First-principles data

DFT (r2SCAN) run on GaIrTh (P-62m) finished: DOS at EF with SOC = 0.56 per eV per atom
DFT (r2SCAN) run on Ag5SnZn (P4/mmm) finished: DOS at EF with SOC = 0.33 per eV per atom
r²SCAN+rVV10 run on KMnTe2 (I-4m2) finished: DOS at EF with SOC = 0.38 per eV per atom
DFT (r2SCAN) run on AgMg6Sn (P4/mmm) finished: DOS at EF with SOC = 0.34 per eV per atom
DFT (r2SCAN) run on AuGaSn (F-43m) finished: DOS at EF with SOC = 0.32 per eV per atom
DFT (r2SCAN) run on AlAu3Ga (Pmmn) finished: DOS at EF with SOC = 0.24 per eV per atom
DFT (r2SCAN) run on Mo2Pt2Rh5 (C2/m) finished: DOS at EF with SOC = 0.83 per eV per atom
DFT (r2SCAN) run on Mo3W (Pm-3n) finished: DOS at EF with SOC = 0.45 per eV per atom
DFT (r2SCAN) run on O4Pt3Sr (Pm-3n) finished: DOS at EF with SOC = 0.13 per eV per atom
DFT (r2SCAN) run on Al3Ir2La (Cmcm) finished: DOS at EF with SOC = 0.41 per eV per atom, binding energy per atom relative to free atoms (SOC included) = 5.49 eV atom⁻¹
DFT (r2SCAN) run on Fe3Ir4 (I4/mmm) finished: DOS at EF with SOC = 0.84 per eV per atom, binding energy per atom relative to free atoms (SOC included) = 5.67 eV atom⁻¹
DFT (r2SCAN) run on FeHfIr4Zn2 (P4/mmm) finished: DOS at EF with SOC = 0.20 per eV per atom, binding energy per atom relative to free atoms (SOC included) = 5.40 eV atom⁻¹
DFT (r2SCAN) run on Fe5Pt4 (I4/mmm) finished: DOS at EF with SOC = 0.44 per eV per atom, binding energy per atom relative to free atoms (SOC included) = 5.07 eV atom⁻¹
DFT (r2SCAN) run on BaLaSn (I4/mmm) finished: DOS at EF with SOC = 0.49 per eV per atom
DFT (r2SCAN) run on Ca2Au3Al (Cm) finished: DOS at EF with SOC = 0.51 per eV per atom
DFT (r2SCAN) run on IrLaYZn (F-43m) finished: DOS at EF with SOC = 0.49 per eV per atom, binding energy per atom relative to free atoms (SOC included) = 4.50 eV atom⁻¹
r²SCAN+rVV10 run on Ca2CuSb2 (Cmc21) finished: DOS at EF with SOC = 0.49 per eV per atom
DFT (r2SCAN) run on AuNSc3 (Imma) finished: DOS at EF with SOC = 0.73 per eV per atom
r²SCAN+U run on AgAuNi2O4 (P-6m2) finished: DOS at EF with SOC = 0.47 per eV per atom
DFT (r2SCAN) run on PaNp2S3 (C2/m) finished: DOS at EF with SOC = 0.72 per eV per atom
DFT (r2SCAN) run on Hf2Pd4Cu3 (C2/m) finished: DOS at EF with SOC = 0.43 per eV per atom
DFT (r2SCAN) run on AgAu2Cu (P4/mmm) finished: DOS at EF with SOC = 0.27 per eV per atom
DFT (r2SCAN) run on Pd2Sc7SeTe (Imm2) finished: DOS at EF with SOC = 0.84 per eV per atom
DFT (r2SCAN) run on AuSe4Y5 (I4/m) finished: DOS at EF with SOC = 0.31 per eV per atom
r²SCAN+rVV10 run on Y6GaTe3S2 (C2/m) finished: DOS at EF with SOC = 0.39 per eV per atom
DFT (r2SCAN) run on TaW3 (Cm) finished: DOS at EF with SOC = 0.32 per eV per atom, binding energy per atom relative to free atoms (SOC included) = 7.66 eV atom⁻¹
DFT (r2SCAN) run on ErPt2Sn (P63/mmc) finished: DOS at EF with SOC = 0.42 per eV per atom
DFT (r2SCAN) run on Pt4RhRu (P4/mmm) finished: DOS at EF with SOC = 1.09 per eV per atom, binding energy per atom relative to free atoms (SOC included) = 5.34 eV atom⁻¹
DFT (r2SCAN) run on LaPd2Pt (P4/mmm) finished: DOS at EF with SOC = 0.31 per eV per atom
DFT (r2SCAN) run on Mo2Ir3B5 (Imm2) finished: DOS at EF with SOC = 0.32 per eV per atom
DFT (r2SCAN) run on B2HoIr3 (P6/mmm) finished: DOS at EF with SOC = 0.31 per eV per atom
DFT (r2SCAN) run on Sr3PtIn3Ge2 (P-62m) finished: DOS at EF with SOC = 0.35 per eV per atom